DFT results

crystal  symmetry  system  method  remark  result  expt.
Cd2SnSe3  P-3m1  neutral tin interstitial, 24-atom supercell, referenced to the pure elements  DFT-PBE  -  ΔEf 2.6 eV  -
Cu  Fm-3m  (110) surface, 5.0 Å thin film  EAM (force field)  -  surface energy per unit area 1.4 J m-2  Cu (Fm-3m): mean surface energy 1.725 J/m²
VWN2  Imm2  (100) surface, 5.6 Å thin film  DFT-r2SCAN  -  DOS within ~0.2 eV of EF 0.657 states/eV per atom  -
ScTiN2  P3m1  -  DFT-PBEsol  -  DOS within ~0.4 eV of EF 0.272 states/eV per atom  -
RhNi5Al6  P4/mmm  Si substituting for Al (site 1 of 3), 16.7% Si  DFT (LDA)  -  DOS within ~0.4 eV of EF 0.356 states/eV per atom  -
NbW2V3C3  R3  -  DFT-PBEsol  -  computed VBM–CBM gap 0.0 eV  -
Pb2Bi2Te5  P-3m1  gallium incorporated on the lead sublattice, 25% Ga doping  r²SCAN+rVV10  -  a-axis lattice constant 4.384 Å; lattice parameter c 18.43 Å; mean dopant-site bond length (CN = 3) 2.788 Å; relative change in volume per atom -3.202 %  -
BAs  -  Al substituting for B in a sheet, 1 in 16  HSEsol  doubtful: the step to a band edge, which was taken from another method's bands, may not hold here  ionization potential (IP) 5.6 eV  -